Task: estimate the ωB97M(2)//PBE0-D3(BJ) result for the gas-phase reaction Mg(NEt2)2 → Mg(NHEt)(NEt2) + C2H4 (remark: not checked against measurements).
Answer: molar enthalpy of reaction, Δ_rH_m, at 298 K 86.1 kJ/mol

Task: estimate the r²SCAN-D4/SMD//B3LYP-D4 result for Si-Si oxidation in SiH2(OH)-Si(SiH3)(GeH3)2 (SiGe model cluster) by H2O2(aq) (reactants plus 3 explicit H2O, etchant conc. 1 M, multistep oxidative route) (remark: this method missed its lab check).
Answer: Gibbs free energy barrier at 25 °C (largest rise from the reactants or any preceding minimum) 62.1 kJ/mol and log10(k_Eyring/s⁻¹) per bond at 25 °C with 1 mol/L etchant 1.9

Task: estimate the HSE06 on r²SCAN geometries result for a Ga atom (bonded to 5 O at 1.84 to 2.06 Å) in amorphous In-Ga-Zn-O (In:Ga:Zn = 5:1:3) (undefected host, quenched structure no. 4) (remark: such values missed their lab check; a learned potential made the glass).
Answer: ⁷¹Ga NMR quadrupolar coupling parameter C_Q -15.0 MHz

Task: estimate the PBEsol result for gallium mononitride [P63mc] (wurtzite-type, uniaxial tension along [0001] superimposed on a constant 4 GPa hydrostatic pressure, other stresses relaxed, stress and strain excluding the hydrostatic preload).
Answer: true stress σ at a tensile strain of 1% 3.60 GPa, true stress σ at a tensile strain of 2.5% 8.95 GPa, true stress σ at a tensile strain of 5% 17.6 GPa, true stress σ at a tensile strain of 7.5% 25.4 GPa, true stress σ at a tensile strain of 10% 32.1 GPa and true stress σ at a tensile strain of 12.5% 36.9 GPa